{"formula": "Zr2TiRh4As4", "sg": "Pm", "xc": "DFT (r2SCAN)", "electron occupation of the 4s subshell per arsenic atom": 1.6, "mean energy of the filled arsenic 4s states measured from the Fermi level [eV]": -12.12, "electron occupation of the 4p subshell per arsenic atom": 3.6, "mean energy of the filled arsenic 4p states measured from the Fermi level [eV]": -4.34}
{"formula": "Ti2Nb3B6", "sg": "Cmmm", "xc": "DFT (r2SCAN)", "CIE 1976 lightness": 75, "CIE a*": 2, "yellowness (b*)": 3, "C* (CIELAB color)": 4}
{"formula": "Ta2V4Co3C3", "sg": "C2/c", "xc": "DFT (r2SCAN)", "Js [T]": 0.18, "spin polarisation at the Fermi level [%]": -5}
{"formula": "CsAgCo2Cl8", "sg": "P1", "xc": "r2SCAN+U+rVV10", "volume per atom [Å³/atom]": 26.1}
{"formula": "AuCuRb2F6", "sg": "No. 139", "xc": "DFT (r2SCAN)", "principal component of the electric field gradient at the rubidium site [×10²¹ V/m²]": 0.55, "EFG asymmetry (Rb)": 0.62, "magnitude of CQ(Rb) [MHz]": 1.77, "frequency of the uppermost Rb NQR line [MHz]": 0.941, "principal component of the electric field gradient at the copper site [×10²¹ V/m²]": -15.0, "EFG asymmetry (Cu)": 0.28}
{"formula": "Tl2MgCa", "sg": "No. 225", "xc": "DFT (r2SCAN)", "R at λ = 450 nm [%]": 44, "R at λ = 550 nm [%]": 84, "R at λ = 633 nm [%]": 88, "R at λ = 650 nm [%]": 89}
{"formula": "Ir2Ni8Mo", "sg": "No. 2", "xc": "DFT (r2SCAN)", "average QTAIM charge of Mo [e]": 0.88, "average QTAIM charge of Ni [e]": 0.03, "average QTAIM charge of Ir [e]": -0.55}
{"formula": "Cu2Rh5SiB2", "sg": "No. 127", "xc": "DFT (r2SCAN)", "CIE 1976 lightness": 75, "CIE a*": 1, "yellowness (b*)": 1, "C* (CIELAB color)": 1}
{"formula": "P2N7H12Br", "sg": "No. 2", "xc": "r2SCAN+rVV10 shifted to the HSE06 gap", "refractive index n (λ → ∞)": 1.66, "electronic contribution to the dielectric constant": 2.76, "n at 589 nm": 1.68, "zero-frequency electronic birefringence Δn(0)": 0.060, "birefringence (λ = 589 nm)": 0.062, "Abbe value": 52}
{"formula": "V2CoAg2S6", "sg": "No. 12", "xc": "DFT (r2SCAN)", "electron occupation of the 3p subshell per sulfur atom": 4.6, "occupied S 3p band centre relative to the VBM [eV]": -3.37}
{"formula": "GaAgPd2Sc4", "sg": "No. 166", "xc": "DFT (r2SCAN)", "electron occupation of the 4s subshell per gallium atom": 1.3, "mean energy of the filled gallium 4s states measured from the Fermi level [eV]": -6.55, "electron occupation of the 4p subshell per gallium atom": 2.8, "mean energy of the filled gallium 4p states measured from the Fermi level [eV]": -2.34}
{"formula": "DyFeB4", "sg": "Pbam", "xc": "DFT (r2SCAN)", "bulk modulus [GPa]": 199}
{"formula": "Ti2Rh4Zn3", "sg": "P-3m1", "xc": "DFT (r2SCAN)", "remark": "metallic, and in good metals electrons carry most of the heat", "B/G": 3.28, "longitudinal wave velocity [km s⁻¹]": 5.34, "transverse acoustic velocity [km s⁻¹]": 2.49, "average acoustic velocity [km s⁻¹]": 2.80, "θ_Debye [K]": 347, "κ_min [W m-1 K-1]": 0.99}
{"formula": "CrSbI6", "sg": "No. 5", "xc": "r2SCAN+U+rVV10", "electron occupation of the 3d subshell per chromium atom": 4.7, "occupied Cr 3d band centre relative to the VBM [eV]": -2.73, "electron occupation of the 5s subshell per antimony atom": 2.0, "occupied Sb 5s band centre relative to the VBM [eV]": -8.25, "electron occupation of the 5p subshell per antimony atom": 2.4, "electron occupation of the 5p subshell per iodine atom": 5.2}
{"formula": "Ga6PtCa", "sg": "No. 123", "xc": "DFT (r2SCAN)", "modulus of elasticity in shear [GPa]": 27.3, "elastic modulus (E) [GPa]": 73.6, "Poisson ratio": 0.35, "crystallographic density Dx [g/cm³]": 7.22, "modulus of hydrostatic compression [GPa]": 80.0, "universal elastic anisotropy index": 0.29}
{"formula": "BaLa2TeO8", "sg": "No. 2", "xc": "DFT (r2SCAN)", "conduction-band effective mass [m0]": 0.73}
{"formula": "NpYCs2Se4", "sg": "No. 10", "xc": "hybrid DFT (HSE06)", "computed VBM–CBM gap [eV]": 1.60}
{"formula": "Cr2Mg2O7", "sg": "No. 2", "xc": "r2SCAN+U", "absolute difference between majority- and minority-spin VBM energies [eV]": 1.54, "CBM offset between the two spin channels [eV]": 0.16}
{"formula": "SnP3O9", "sg": "No. 149", "xc": "DFT (r2SCAN)", "E_above_hull [meV/atom]": 34, "cohesion energy [eV/atom]": 5.14, "crystallographic density Dx [g/cm³]": 2.78, "heat of formation with spin-orbit effects included [eV/atom]": -2.141}
{"formula": "AuTi5Sb3", "sg": "No. 193", "xc": "DFT (r2SCAN)", "computed VBM–CBM gap [eV]": 0.00}
{"formula": "Ta2CoS5", "sg": "No. 63", "xc": "r2SCAN+rVV10", "electron occupation of the 3d subshell per cobalt atom": 7.7, "mean energy of the filled cobalt 3d states measured from the Fermi level [eV]": -2.55, "electron occupation of the 5d subshell per tantalum atom": 3.8, "electron occupation of the 3p subshell per sulfur atom": 4.5, "mean energy of the filled sulfur 3p states measured from the Fermi level [eV]": -3.72}
{"formula": "HoCrTeO6", "sg": "P-31c", "xc": "r2SCAN+U", "C11 [GPa]": 313, "C12 [GPa]": 135, "C13 [GPa]": 112, "C33 [GPa]": 206, "C44 [GPa]": 94.7, "C15 [GPa]": 23.4}
{"formula": "C11H9F2NO3", "sg": "P21", "xc": "r2SCAN+rVV10", "hydrostatic pressure coefficient of the energy gap [meV/GPa]": -37.7, "computed change in band gap per unit volumetric strain [eV]": 0.52, "computed direct band gap deformation potential ∂Eg,dir/∂ln V [eV]": 0.86, "modulus of hydrostatic compression [GPa]": 13.9}
{"formula": "PtP2O7", "sg": "No. 14", "xc": "DFT (r2SCAN)", "C44 [GPa]": 106, "C55 [GPa]": 42.3, "C66 [GPa]": 66.5, "C15 [GPa]": -0.7, "C25 [GPa]": -24.1, "C35 [GPa]": -13.3}